r2SCAN predicts that the monoclinic Mo2Ti2C3(31-1) surface (C2/m, monoclinic) has a surface energy per unit area of 1.99 J m⁻².
r2SCAN predicts that the (10-11) surface of LaHg2 (P63/mmc) has a surface energy per unit area of 0.78 J m⁻².
r2SCAN+rVV10 gives the rhombohedral NaRuO6H6(21-31) surface (R-3, rhombohedral) (remark: perhaps lowered by a distortion) a surface energy per unit area of 0.57 J m⁻².
r2SCAN predicts that the rhombohedral SnCuCl3(10-14) surface (R3c, rhombohedral) has a surface energy per unit area of 0.11 J m⁻².
r2SCAN+rVV10 gives the cubic ordered Mg3Sb1.5P0.5(111) surface (Ia-3, cubic) a surface energy per unit area of 0.53 J m⁻².
r2SCAN predicts that the cubic CuCs2SbCl6(210) surface (Fm-3m, cubic) (remark: perhaps lowered by a distortion) has a surface energy per unit area of 0.16 J m⁻².
r2SCAN predicts that the tetragonal Ag4TeO5(001) surface (I4/m, tetragonal) has a surface energy per unit area of 0.74 J m⁻².
r2SCAN gives the monoclinic TiMnN2(10-1) surface (P2/c, monoclinic) a surface energy per unit area of 1.03 J m⁻².